{"formula": "OH-terminated α-cristobalite SiO2(101), 4.9 single SiOH/nm²", "case": "reaction O-Si(nPr)Cl2* + H2O → O-Si(nPr)Cl(OH)* + HCl (co-reactant's ligand exchange; following O-H* + Si(nPr)Cl3 → O-Si(nPr)Cl2* + HCl; the grafted Si is bonded to one O of the surface), 1.63 nm² cell", "xc": "transition-state theory on HSE06-D3(BJ)//r²SCAN+rVV10", "remark": "r2SCAN+rVV10 missed its lab check on barriers", "log10 of the rate of crossing the barrier in s⁻¹ (from the gas at 1 Torr, per free site, 100 °C)": -1.1, "log10 of the rate of crossing the barrier in s⁻¹ (from the gas at 1 Torr, per free site, 200 °C)": -0.6, "log10 of the rate of crossing the barrier in s⁻¹ (from the gas at 1 Torr, per free site, 300 °C)": -0.2, "log10 of the rate of crossing the barrier in s⁻¹ (from the gas at 1 Torr, per free site, 400 °C)": 0.1, "log10 of the rate constant of crossing the barrier in s⁻¹ (from the adsorbed state, 100 °C)": 2.7, "log10 of the rate constant of crossing the barrier in s⁻¹ (from the adsorbed state, 200 °C)": 4.7}
{"formula": "gaseous TaI5⁺", "case": "doublet, rearranged, cation of: tantalum pentaiodide", "xc": "ωB97X-D3(BJ)", "Hirshfeld charge on the Ta atom [e]": 0.33, "least positive Hirshfeld charge on one I atom [e]": 0.08, "most positive Hirshfeld charge on one I atom [e]": 0.17, "Hirshfeld spin population on the Ta atom": 0.02, "lowest Hirshfeld spin population on one I atom": 0.00, "highest Hirshfeld spin population on one I atom": 0.49}
{"formula": "Hf0.5Zr0.5O2 in the monoclinic P21/c phase with cation-site fractions of 12.5% Gd and 6.25% Ti and a compensating O-site vacancy fraction of 3.12%", "case": "stress-free, one quasi-random Hf13Zr13Gd4Ti2O62 cell", "xc": "r²SCAN+rVV10", "remark": "not checked against measurements; the polar phase is strongly distorted", "energy relative to the polar Pca21 phase [meV per formula unit]": -8.7}
{"formula": "bare W(110)", "case": "Hf(NO3)4 adsorbed on a full inhibitor layer of acetic acid (bound by AcOH → C2H3O2* + ½ H2; 7.4 per nm²), less one molecule per cell,, 1.48 nm² cell", "xc": "optB88-vdW//r²SCAN+rVV10", "remark": "not checked against measurements; the adsorbed precursor is ionized, so this holds only at about one per cell", "molecular adsorption energy (negative if bound) [eV]": -1.27}